hexagonal TaSi2, (0001) slab, 6.6 Å thick film by LDA -> work function 4.3 eV; vs lab value: TaSi2 (P6222): work function 4.71 eV (298 K)
ordered GaAs0.8Sb0.2 (R3m) by PBE -> lattice constant a 4.134 Å, lattice constant c 50.65 Å, density 5.118 g/cm³, mean distance to the nearest neighbour 2.504 Å, shortest distance between two atoms 2.479 Å
PbSi2C3 (P6_3mc), neutral carbon-on-silicon antisite defect (C_Si) (site 2 of 2), 36-atom simulation cell, with respect to the elemental phases by TPSS (remark: doubtful: it includes the strain energy of another functional's geometry) -> formation energy 4.6 eV
ordered Ge0.5Si0.5C (P-4m2) by HSE06 -> computed widest gap near the Fermi level 2.323 eV, computed gap between filled and empty levels 2.323 eV
HgSnSe2 (Cm), isolated sheet, thickness of 2 layers by HSE06@PBE -> computed band gap 1.4 eV
beta-AlNi, cobalt incorporated on the nickel sublattice (Co_Ni), 1 out of 16 by PBE -> density of states within about 0.4 eV of the Fermi level 0.453 states/eV per atom
NiGe, (001) thin film, thickness of about 9 Å, with substitution of the outermost Ge by Si by optB86b-vdW (remark: doubtful) -> density of states within about 0.2 eV of the Fermi level 0.561 states/eV per atom
Al5InN6 (R3) by PBEsol -> computed widest gap near the Fermi level 2.890 eV, computed gap between filled and empty levels 2.890 eV
NbHf2N3 (P-3m1), tantalum incorporated on the niobium sublattice (Ta_Nb), 1 out of 4 by PBE -> density of states within about 0.4 eV of the Fermi level 0.332 states/eV per atom
delta-Al3Ni2 (P-3m1), (0001) surface, 19.6 Å film by PBE+D2 -> density of states within about 0.2 eV of the Fermi level 0.263 states/eV per atom
Heusler LiAg2In (Fm-3m), Sn substituting for Li, 1 in 8 by PBEsol -> density of states within about 0.4 eV of the Fermi level 0.278 states/eV per atom
rock salt AgCl (Fm-3m) by PBE+D3 -> computed widest gap near the Fermi level 0.915 eV, computed gap between filled and empty levels 0.915 eV; vs lab value: band gap 3.2 eV (rock-salt, 300 K, indirect)
wurtzite AlN (P63mc), Ga substituting for Al, 1 in 24 by LDA -> substitution energy 1.9 eV
ordered Ba0.5Sr0.5NbO3 (P4/mmm) by SevenNet-0 (machine-learned potential) -> shear modulus (Hill average) 70.58 GPa, Young's modulus (Hill average) 186.0 GPa, highest zone-centre vibration of the computed cell 629.4 cm⁻¹, energy of mixing from SrNbO3 and BaNbO3 in the P4/mbm structure 2.327 meV/atom, Poisson's ratio (Hill average) 0.318, longitudinal speed of sound in a polycrystal 6.630 km/s
ordered Sn0.75Si0.25 (I-42d) by PBEsol -> formation energy 0.1 eV per atom
Ge2BiSb3Te8 (P1), gallium incorporated on the germanium sublattice (Ga_Ge) (site 2 of 2), 1 out of 4 by PBEsol -> lattice constant a 4.199 Å, lattice constant b 7.338 Å, lattice constant c 13.44 Å, mean distance from the doped site to its 6 nearest neighbours 2.904 Å, change in volume per atom -0.729 %